{"compound": "H-transfer step from adsorbed CH2CCHC to the Ru(10-11) surface, CH2CCHC* → CHCCHC* + H*", "method": "optB88-vdW//rev-vdW-DF2", "remark": "the same calculation in rev-vdW-DF2 missed its lab check", "intrinsic activation energy of the surface step, from the adsorbed reactant [eV]": 0.43}
{"compound": "gas-phase reaction HfCp2Cl2 + SiH(OSiH3)3 → Hf(Si(OSiH3)3)CpCl2 + CpH", "system": "second reactant: a molecular model of a hydride; surface modeled: silica", "method": "ωB97X-D3(BJ)", "Hf-Si distance (new bond, first product) [angstrom]": 2.68, "Mayer bond order (MBO) of the newly formed Hf–Si bond in the first product": 0.92, "first product's Hirshfeld charge on hafnium [e]": 0.49, "r(H–C) for the bond formed in the second product [angstrom]": 1.11, "Mayer bond index for the H-C bond formed in the second product": 0.92}
{"compound": "Al interstitial in a-TaN", "system": "largest-void insertion with ionic relaxation, mean of the per-site values", "method": "r2SCAN meta-GGA", "remark": "a learned potential made the glass", "Bader partial charge of aluminum at the transition state of the lowest-activation-energy hop [e]": 2.27, "Bader volume of Al at the saddle point of the lowest-barrier hop [Å³]": 4.8, "magnetic moment of Al at the saddle point of the jump with the lowest migration barrier [μ_B]": 0.0, "Al nearest-neighbor distance in the transition state of the easiest hop [angstrom]": 1.85}
{"compound": "surface reaction CCO_ads → CO_ads + C_ads over Ni(111)", "method": "rev-vdW-DF2", "remark": "this method missed its lab check", "intrinsic activation energy of the surface step, from the adsorbed reactant [eV]": 0.92}
{"compound": "decomposition of adsorbed BH2OC(CF3)(CHC(CF3)(O)) to adsorbed hfac and BH2 on Ir(211)", "system": "hfac: hexafluoroacetylacetonate", "method": "optB88-vdW//rev-vdW-DF2", "remark": "the same calculation in rev-vdW-DF2 missed its lab check; a bond is so stretched that an adsorbate may be little more than its pieces; a lower path, on which other bonds change too, may exist; the barrier may be far too high, as the path may not begin at the reactant's lowest pose; further bonds break past the saddle", "intrinsic activation energy of the surface step, from the adsorbed reactant [eV]": 0.89}
{"compound": "In-Ga-Zn oxide (amorphous, 3:2:1 metal atomic ratio)", "system": "O atom (bonded to 2 In, 1 Ga and 1 Zn at 1.78 to 2.47 Å), pristine, quenched model 2", "method": "r2SCAN with semicore states", "remark": "such values missed their lab check; a learned potential made the glass", "electric quadrupole coupling constant C_Q of the O-17 nucleus [MHz]": 4.41}
{"compound": "zincblende indium monophosphide", "system": "point defect K_In", "method": "HSE06 hybrid DFT", "remark": "a charge may not be stable; not converged with the cell's size", "zero-phonon transition energy for electron capture by the q = 0 defect [eV]": 0.72, "reorganization energy for electron capture by the q = 0 defect [eV]": 0.81, "⟨ħω⟩ (e⁻ capture, initial q = 0) [meV]": 17, "lower limit of the Huang-Rhys parameter for electron capture at q = 0": 47.7, "classical barrier for nonradiative electron capture in the 0 charge state [eV]": 0.00}
{"compound": "CH2OH(ads) → CH2(ads) + OH(ads) on mixed-terminated (Co/Si) CoSi(100)", "method": "optB88-vdW//rev-vdW-DF2", "remark": "not checked against measurements", "energy of reaction with all species adsorbed separately [eV]": -0.98}
{"compound": "the gas-phase reaction GeHMe3 → GeMe3 + H", "method": "a collision-limit estimate on ωB97M-V//PBE0-D3(BJ)", "remark": "not checked against measurements", "upper-bound log10 k(p→∞) at 200 °C, with k in s⁻¹": -22.4, "upper-bound log10 k(p→∞) at 300 °C, with k in s⁻¹": -15.5, "upper-bound log10 k(p→∞) at 400 °C, with k in s⁻¹": -10.7}
{"compound": "H-terminated Si(100)-(2×1) (one H per dimer atom)", "system": "C atom (in C5H5Ru; bonded to H, 2 C and Ru; one of 5 alike) of the adsorbed product of the step Si-H* + RuCp2 → Si-Ru(C5H5)* + CpH, coverage = 0.85/nm2", "method": "r2SCAN+rVV10", "remark": "the product may have lower forms", "length of the C–H bond [angstrom]": 1.08, "smallest bonded C–C distance [angstrom]": 1.43, "d_max(C–C) [angstrom]": 1.44, "length of the C–Ru bond [angstrom]": 2.15, "height along the surface normal, measured from the adsorbate-free slab's topmost heavy atom [angstrom]": 2.1}
{"compound": "amorphous SiO2 bearing 4.1 OH groups per square nanometer", "system": "C atom (in C4H10O2Si; bonded to 3 H and C; one of 2 alike) of the adsorbed product of the step O-H* + O-Si(OEt)3* → (O)2Si(OEt)2* + EtOH (earlier: Si(OEt)4 binds at O-H and loses OEt as EtOH), coverage = 0.69/nm2", "method": "r2SCAN+rVV10", "remark": "one small patch, and a learned potential made the glass; the surface is metastable, as it has a lower form; the product may have lower forms", "length of the C–H bond [angstrom]": 1.09, "C–C bond length [angstrom]": 1.51, "height along the surface normal, measured from the adsorbate-free slab's topmost heavy atom [angstrom]": 2.1}
{"compound": "amorphous In-Ga-Zn oxide (In:Ga:Zn = 1:1:2)", "system": "O atom (bonded to 2 Ga and 1 Zn; 2.93 Å from the defect) at an O vacancy (charge 0; the missing O was bonded to 2 Ga and 1 Zn; nearest metals Ga at 1.6 Å, Ga at 1.6 Å, Zn at 2.4 Å, Zn at 3.2 Å and Zn at 3.6 Å)", "method": "HSE06 on r2SCAN geometries", "remark": "such values missed their lab check; a learned potential made the glass", "electric quadrupole coupling constant C_Q of the O-17 nucleus [MHz]": 4.80}